DFT results

[HSE06] Hf-Mo-W-Pd compound Hf6Mo2WPd3 (Cmmm): near-Fermi-level density of states (DOS, window half-width ≈ 0.4 eV) = 0.523 states/eV per atom, alloy formation enthalpy from the P4/mmm parent compounds Hf2MoPd and Hf2WPd = 0.621 meV atom⁻¹